First-principles data

Ag5Cu3 (Amm2, orthorhombic), -0.8% uniaxial strain along [010]; DFT (r2SCAN); N(E) within ~0.2 eV of E_F: 0.258 states/eV per atom; uniaxial tensile stress (negative in compression): -0.760 GPa
ZrNi2Hg3 (P6/mmm, hexagonal); SCAN; N(E) within ~0.2 eV of E_F: 0.731 states/eV per atom